[r2SCAN] Mg₂GeO₄ [C2/m, #12]: phonon thermal conductivity κph in the direction where it is highest, from the Boltzmann equation with r2SCAN at room temperature = 15.23 W/mK
[r2SCAN] LiBa₃Zr₅Ta₃O₂₁ [Cmc2₁, #36]: heat of formation = -3.42 eV atom⁻¹
[r²SCANh] MgCd3Te4 [Amm2]: calculated Eg (direct) = 2.01 eV, calculated Eg (with SOC) = 1.74 eV, volumetric mass density = 5.19 g cm⁻³, decomposition energy (negative if stable) = 2 meV/atom
[r²SCAN+U] Fe2GeO5 [P-1], (010) surface: surface energy = 0.99 J/m^2
[r2SCAN] manganese ruthenium hydride Mn₆Ru₂H [I4/mmm, #139]: magnetic moment = 0.97 μB/atom
[r2SCAN] (011̄5) ZnInAsTe surface [R3m, #160] (remark: may be polar): surface energy = 0.62 J/m^2
[r2SCAN] calcium palladium silicide CaPd₄Si₂ [P4₂/mnm, #136]: mean atomic volume = 16.3 Å³ per atom
[r²SCAN+U] (011̄5) LN-type ZnTiO₃ surface: surface energy = 1.23 J/m^2
[r2SCAN] C15 Laves phase BaRh₂: incompressibility = 105 GPa
[r²SCAN with independent particles and HSE06's gap, at long wavelengths] Ba₃SeO₆ [R3̄, #148], gap: HSE06, wavelength: 198, thickness: 500: static refractive index in the independent-particle approximation = 1.93, IPA birefringence Δn(0) in the static limit = 0.012
[r²SCAN+rVV10] Os2Al3 [I4/mmm]: shear modulus of elasticity = 134 GPa, modulus of elasticity in tension = 335 GPa
[r2SCAN] Ca₅Ag₃ intermetallic [I4/mcm, #140], (001)-oriented surface: surface energy = 0.56 J/m^2
[Boltzmann equation in r²SCAN] Sc₃GeN₂ [P6₃/mmc, #194]: off-diagonal share of the lattice thermal conductivity at room temperature from r2SCAN Boltzmann transport = 2.78 %, mean phonon Γ/ω at room temperature (r2SCAN BTE) = 2.22 %
[r²SCAN+rVV10] erbium silver telluride ErAgTe₂ [P3m1, #156], (0001)-oriented surface (remark: may be polar): surface energy = 0.45 J/m^2
[r2SCAN] manganese tantalum oxide MnTaO₄ [P1̄, #2]: attenuation length at a wavelength of 30.4 nm from time-dependent DFT = 12.7 nm, attenuation length at a wavelength of 58.4 nm from time-dependent DFT = 7.4 nm, reflectance at a wavelength of 30.4 nm from time-dependent density functional theory = 0.91 %, reflectance at a wavelength of 58.4 nm from time-dependent density functional theory = 10.5 %
[PBEsol] Mo₃Ir intermetallic [Pm3̄n, #223]: heat of formation = -0.10 eV atom⁻¹
[r²SCAN, for the best-conducting or the mean polarisation] PrGeSi [I4₁md, #109]: lowest plasmon resonance energy (max-conductivity or avg. polarization) = 14.45 eV
[HSE06] SrFeSbO₅ [C2/c, #15]: calculated Eg (direct) = 4.00 eV, volumetric mass density = 5.21 g cm⁻³, decomposition energy (negative if stable) = -1 meV/atom
[phonons alone in r²SCAN, at 300 K] NdCdGa intermetallic [P6₃mc, #186], spin-orbit: if heavy: phonon-limited electrical resistivity at room temperature = 33.41 uOhm cm, electronic mean free path ℓ at room temperature from r²SCAN, with any spin–orbit coupling correction included = 28.6 nm
[r2SCAN] scandium cobalt silicide Sc₂Co₃Si₅ [C2/c, #15], (111̄)-oriented surface: surface energy = 1.77 J/m^2
[r²SCAN+rVV10] magnesium zinc oxide Mg₄ZnO₅ [C2/m, #12]: magnetic moment = 0.00 μB/atom
[r2SCAN] Sm₂RhCu intermetallic [P2₁/m, #11]: mean atomic volume = 22.3 Å³ per atom
[r²SCAN0] K2NiF4-type Ba₂SnO₄: ε(0) = 16.0
[HSE06] lutetium scandium nitride LuScN₂ [R3̄m, #166]: calculated Eg (direct) = 1.73 eV, calculated Eg (with SOC) = 0.80 eV
[r2SCAN] barium cadmium gallium oxide BaCdGa₄O₈ [P3̄1m, #162], (112̄2)-oriented surface: surface energy = 1.30 J/m^2
[the Boltzmann equation for a metal (r²SCAN, scaled by Ziman's formula, with PBEsol's spin-orbit correction)] TaMo7 [C2/m], spin-orbit: if heavy: r2SCAN Ziman electron-phonon resistivity at 77 K, SOC-corrected where applicable = 0.59 uOhm cm
[r²SCAN+U with independent particles and r²SCAN+U's gap] Sr₂Cu(PO₄)₂ [C2/m, #12]: IPA optical dielectric constant = 2.94, absorption coefficient at 589 nm = 0.00 per μm, theoretical maximum solar cell efficiency for a film 30 nm thick = 2.29 %
[r2SCAN] calcium indium ruthenium oxide Ca₂InRuO₆ [C2/m, #12]: magnetic moment = 0.00 μB/atom
[r²SCAN+rVV10] SnGe₂As₃ [C2/m, #12]: shear modulus of elasticity = 22 GPa, modulus of elasticity in tension = 54 GPa
[r2SCAN] LaScTeO₆ [P3̄1c, #163]: r2SCAN phonon thermal conductivity in the a direction at room temperature from Boltzmann transport theory = 6.16 W/mK, component of the lattice thermal conductivity tensor along b at room temperature (DFT-r2SCAN, BTE) = 6.16 W/mK, lattice thermal conductivity along the c axis at room temperature (BTE, r2SCAN) = 5.15 W/mK, Λ50 at room temperature (phonon BTE, r2SCAN) = 20.5 nm, isotope-pure κph at room temperature, averaged over directions (BTE, r2SCAN) = 5.84 W/mK, relative weight of four-phonon processes in the scattering of heat-conducting phonons at room temperature (r2SCAN Boltzmann transport) = 4.2 %
[HSE06] CaH4P2O8 [P-1]: calculated energy gap = 7.83 eV
[r²SCAN+rVV10] ZnAl2Se2S2 [C2]: volumetric mass density = 3.66 g cm⁻³, decomposition energy (negative if stable) = 18 meV/atom, E_coh per atom = 4.04 eV atom⁻¹